{"compound": "CdZnSe2", "space_group": "R3m", "method": "Stillinger-Weber (force field)", "remark": "without LO-TO splitting", "highest optical phonon frequency at Γ [cm⁻¹]": 318}
{"compound": "cubic Laves phase TiCo2", "system": "[001] axis strained uniaxially by +3%", "method": "optB88-vdW", "remark": "doubtful: it includes the strain energy of another functional's geometry", "strain energy per atom [meV/atom]": 3.267}
{"compound": "LiZrNbAg", "space_group": "Pmm2", "method": "RPBE", "DOS near E_F (about ±0.2 eV) [states/eV per atom]": 0.949}
{"compound": "NiAuIn2", "space_group": "C2/m", "method": "GGA-PBEsol", "DOS near E_F (about ±0.4 eV) [states/eV per atom]": 0.412}
{"compound": "In2AlN3", "space_group": "Cmc21", "method": "GGA-PBE", "volume per atom [A^3/atom]": 14.0}
{"compound": "CoPd2Ni", "space_group": "Cm", "method": "GGA-PBE", "DOS near E_F (about ±0.2 eV) [states/eV per atom]": 1.237, "mean carrier speed at the Fermi energy [10⁵ m/s]": 2.511, "spin polarization P close to the Fermi level [%]": -77.18, "highest spin magnetic moment among all atomic sites [Bohr magnetons]": 1.977}
{"compound": "Cd3STe2", "space_group": "P-3m1", "method": "WC", "E_form [eV per atom]": -0.33}
{"compound": "Cr3AlB4", "space_group": "Pmmm", "system": "+3% uniaxial strain along [010]", "method": "LDA", "DOS near E_F (about ±0.2 eV) [states/eV per atom]": 0.495}